DFT results

Task: estimate the PBEsol result for Ni11Sb (P-3m1).
Answer: bulk modulus B_0 214 GPa

Q: What does r²SCAN+rVV10 give for the (111) surface of PbCrO4 (P21/c) (no spin)?
A: The γ_surf is 0.50 J m-2.

Task: estimate the r2SCAN result for Ba3Sc2V2P2O5 (I4/mmm, #139).
Answer: max. atomic moment 1.55 Bohr magnetons, magnetisation μ_0M 0.00 T and energy change from FM to the most stable non-FM ordering -78 meV per magnetic atom

Task: estimate the r²SCAN+rVV10 result for Zn3Be2O5 (Pna21, #33).
Answer: calculated min. direct gap 2.95 eV

Task: estimate the r2SCAN result for Mn4BiAs2 (R-3m).
Answer: density 6.86 g cm⁻³, energy of cohesion 3.27 eV per atom and density of states at the Fermi level 0.25 per eV per atom

Q: What does r2SCAN give for a CsCuGeS4(113) slab (P42/mnm, #136) (remark: may be polar)?
A: The γ_surf is 0.23 J m-2.

Q: What does r2SCAN give for Ti4Mn2SiC5 (P63/mmc, #194)?
A: The max. atomic moment is 1.93 Bohr magnetons, the magnetisation μ_0M is 0.00 T, the magnitude of the spin polarization at the Fermi level is 0.00 % and the energy change from FM to the most stable non-FM ordering is -22 meV per magnetic atom.

Task: estimate the r²SCAN+rVV10 result for a GeAt2(01-13) slab (P-3m1, #164).
Answer: γ_surf 0.21 J m-2

Task: estimate the r2SCAN result for In2WO3 (P-1, #2).
Answer: formation energy per atom -1.54 eV per atom

Task: estimate the a test of r²SCAN+U's magnetic order (no splitting calculated) result for Fe2O(AsO4) (P21/c).
Answer: average altermagnetic splitting ⟨ΔE⟩ from HSE06 0.000 eV

Q: What does r2SCAN give for RbBa3Ni2Ir2O12 (P-6m2)?
A: The V/N is 13.6 Å³/atom.

Q: What does HSE06 give for Pd3TiO5 (P2/m, #10)?
A: The V/N is 11.6 Å³/atom.

Task: estimate the r²SCAN+rVV10 result for Ti2S3 (P21/m, #11).
Answer: V/N 17.6 Å³/atom

Task: estimate the HSE06 result for InCrO3 (Pnma, #62).
Answer: average altermagnetic splitting ⟨ΔE⟩ from HSE06 0.023 eV

Task: estimate the r2SCAN result for AuSbF2 (Cmcm, #63).
Answer: V/N 20.7 Å³/atom

Task: estimate the r²SCAN+rVV10 result for Ir3Pt2P2 (P4/nmm, #129).
Answer: density 16.42 g cm⁻³, energy of cohesion 6.40 eV per atom and density of states at the Fermi level 0.295 per eV per atom

Q: What does r²SCAN+U give for Ti2RuO5 (Pmn21, #31)?
A: The density is 5.40 g cm⁻³, the energy above the convex hull of competing phases is 54 meV per atom and the density of states at the Fermi level is 0.16 per eV per atom.

Task: estimate the derived from DFT (r²SCAN) result for Mg3Al3N5 (P21/c, #14) (start: r²SCAN).
Answer: energy gap E_g of the r²SCAN calculation used as input to G₀W₀ 2.74 eV

Q: What does r2SCAN give for the (001) surface of Ca2CuNiN2 (P42/mnm)?
A: The vacuum work function is 2.21 eV.

Q: What does r2SCAN give for Rb2CuVO4 (Pnma, #62)?
A: The formation energy per atom is -2.06 eV per atom.

Q: What does r²SCAN+U give for NbW3O8 (Fmmm, #69)?
A: The max. atomic moment is 1.32 Bohr magnetons, the magnetisation μ_0M is 0.00 T and the energy change from FM to the most stable non-FM ordering is -18 meV per magnetic atom.

Task: estimate the PBEsol+DMFT at 600 K, paramagnetic result for ordered MoOBr0.5Cl2.5 (P21, #4).
Answer: largest DMFT instantaneous on-site magnetic moment (z component) 1.74 Bohr magnetons, largest screened local moment along one axis from paramagnetic DMFT 0.93 Bohr magnetons and calculated energy gap of the paramagnetic state from dynamical mean-field theory 1.1 eV

Task: estimate the r2SCAN result for BaFe2GeSe6 (P4/ncc, #130).
Answer: formation energy per atom -0.78 eV per atom

Q: What does r2SCAN give for Si3N4 (Pmn21)?
A: The density is 3.22 g cm⁻³ and the energy of cohesion is 5.89 eV per atom.
In the lab, Si3N4 (phase not stated) shows a density of 3.18 g/cm³ (whiskers). In the lab, Si3N4 (α, P31c) shows a cohesive energy of 3993.2 kJ/mol, or 5.9124 eV per atom.